Calculated properties

According to HSE06 on r2SCAN geometries, a hydroxyl's H at interstitial H (charge -1; with two electrons trapped on metals) in low-density a-InGaZnO$_{4}$ (ρ = 5.24 g/cm³) (remark: such values missed their lab check, which had only other elements; a learned potential made the glass; some sites may ionize in a larger cell; some sites aren't minima in HSE06; most sites include a lasting rearrangement of the glass; most sites are probably less stable than at charge +1) has an absolute ²H quadrupole coupling constant C_Q, averaged over the 7 sites where the attached O is coordinated by 1 In and 1 Zn of 0.291 MHz and an absolute ²H quadrupole coupling constant C_Q, averaged over the 4 sites where the attached O is coordinated by 1 In and 2 Zn of 0.277 MHz.
At the HSE06 on r2SCAN geometries level, a hydroxyl's H at interstitial H (charge +1) in amorphous gallium zinc oxide with an atomic Ga:Zn ratio of 5:1 (remark: such values missed their lab check, which had only other elements; a learned potential made the glass; some sites include a lasting rearrangement of the glass) shows a ²H quadrupole coupling e²qQ/h (C_Q), average magnitude over 33 sites of 0.234 MHz, a min abs(C_Q) for ²H over 33 sites of 0.110 MHz, an unsigned quadrupolar coupling C_Q of the ²H nucleus, greatest value among 33 sites of 0.295 MHz, a 1σ width of the distribution of ²H quadrupolar coupling (C_Q) magnitudes over 33 sites of 0.050 MHz, a size of the quadrupole coupling C_Q of ²H, mean over the 24 sites where its O is bonded to 2 Ga of 0.231 MHz and an absolute ²H quadrupole coupling constant C_Q, averaged over the 3 sites where the attached O is coordinated by 2 Ga and 1 Zn of 0.275 MHz.
At the r2SCAN level, an H on metal at an O vacancy holding two H (charge 0) in a-InGaZnO (In:Ga:Zn = 2:1:1) (remark: such values missed their lab check, which had only other elements; a learned potential made the glass; some sites include a lasting rearrangement of the glass) shows a ²H quadrupole coupling e²qQ/h (C_Q), average magnitude over 16 sites of 0.059 MHz, a min abs(C_Q) for ²H over 16 sites of 0.026 MHz, an unsigned quadrupolar coupling C_Q of the ²H nucleus, greatest value among 16 sites of 0.089 MHz, a 1σ width of the distribution of ²H quadrupolar coupling (C_Q) magnitudes over 16 sites of 0.021 MHz, a ²H NQCC magnitude abs(C_Q), averaged over the 4 sites where it is bonded to 2 In of 0.060 MHz and a mean abs(C_Q) of ²H over 3 sites coordinated by 2 In and 1 Zn of 0.042 MHz.